MgO, Sc-Li pair (Sc(Mg)–Li(Mg)), charge +1, spin 1/2, about Cs symmetry, nucleus: Mg with 6 O at 2.01 to 2.21 Å, 2.21 Å from the atom with the most spin | DD-PBE0 on HSE06 geometries (remark: HSE06, which gave the structure, may spread the hole too far) | ²⁵Mg quadrupolar coupling constant C_Q: 6.17 MHz | local spin population from Voronoi analysis: 0.005 electrons